Calculations on the (001) surface of SrAgBi (P4/nmm) (7.5 Å film) with r2SCAN+D3(BJ) (remark: doubtful: it includes the strain energy of another functional's geometry) yield an E_surf of 0.48 J/m².

With r2SCAN meta-GGA, we obtain for V_Ge⁰ (site 1 of 4) in Sn5Ge7 (P2) (simulation box of 24 atoms) an average outward breathing displacement of the defect's nearest neighbours of -0.268 Å and a largest displacement of a host atom of 0.451 Å.

With sX-LDA, we obtain for K_Cs in CsSnTe2S (P-1) (x_K = 12.5%) a computed largest eigenvalue gap in the neighborhood of the Fermi level of 1.198 eV and a computed HOMO-LUMO energy gap ΔE_HL of 1.198 eV.

Calculations on Cd3HgS3Te (Pmm2) with PET-MAD-S 1.6 (machine-learned potential) yield a bulk modulus B_0 of 53 GPa.

Calculations on Ba2CN2Br2 (C2/m) with TASK (remark: doubtful) yield a hole eff. mass (directional harmonic avg.) of 3.332 m0.

Experimentally, Fe3O4 (Fd-3m) has an ordered moment of 3.7 μB (powder, for Fe, 298 K, B (octahedral) site, room temperature uncertain). Calculations on inverse spinel ferrosoferric oxide with optB88-vdW yield an average DOS within approximately ±0.4 eV of the Fermi level of 1.113 states/eV per atom, a degree of spin polarisation around E_F of -23.94 % and a largest local spin magnetic moment μ_spin of 3.793 Bohr magnetons.

With PET-MAD-S 1.6 (machine-learned potential), we obtain for SrMg2Pt (R3m) a V/N of 26.4 A^3/atom.

Calculations on the (110) surface of MgNbOsGa (F-43m) (15.5 Å film) with MACE-MPA-0 (machine-learned potential) yield an E_surf of 1.56 J/m².